Computed values

| crystal | symmetry | case | theory | lattice parameter a [Å] | unit cell dimension c [Å] | density ρ [g cm⁻³] | mean nearest-neighbor separation [Å] | shortest Nb nearest-neighbour distance [Å] | longest Nb bond length in the first coordination shell [Å] |
|---|---|---|---|---|---|---|---|---|---|
| TiNbHf<sub>2</sub>O<sub>8</sub> | P-42m | +0.8% uniaxial strain along [001] | GGA-PBE | 5.078 | 5.052 | 7.976 | 1.977 | 2.018 | 2.018 |